Computed values

1. the aqueous cleavage of the Si-C bond of Si(OH)F2-CH3 (a cluster model of a low-k organosilicate) by OH⁻, 3 further explicit waters, etchant at 1 mol/L, associative path: ωB97M-V/C-PCM//B3LYP-D4 (remark: this method missed its lab check) ΔG_RC relative to isolated reactants (T = 25 °C) -27.9 kJ/mol, G(TS1) − ΣG(isolated reactants) at 25 °C (Si–O bond formation and 2 H transfers) 28.6 kJ/mol, free energy of the adduct intermediate relative to the isolated reactants at 25 °C -34.0 kJ/mol, ΔG(25 °C) for separated reactants → TS2 (2 H transfers accompanying Si–C cleavage) 113.5 kJ/mol, G_rel of the product complex (25 °C, reference: infinitely separated reactants) -139.8 kJ/mol
2. aqueous Ga-O scission with HCl as the etching species (Ga(OH)2(H2O)-OGa(OH)2(H2O) cluster for Ga2O3), route starting with metal binding of the new group, in 1 M pre-associated etchant with 3 extra explicit solvent waters: PBE0-D3(BJ)/SMD//B3LYP-D4 (remark: this method missed its lab check; includes the metal's uptake of water; the metal may hold too few waters; forms with a further bridge, which can be much lower, were left out) ΔG_RC relative to isolated reactants (T = 25 °C) -32.3 kJ/mol, ΔG‡(TS1) vs. separated reactants (Ga–Cl formation, 25 °C) -9.8 kJ/mol, relative Gibbs energy ΔG of the intermediate (bond uncleaved, incoming non-water group bound to the metal, 25 °C, separated reactants as zero) -49.4 kJ/mol, ΔG of TS2 vs. separated reactants (Ga–O cleavage, 25 °C) -17.7 kJ/mol, G_rel of the product complex (25 °C, reference: infinitely separated reactants) -34.7 kJ/mol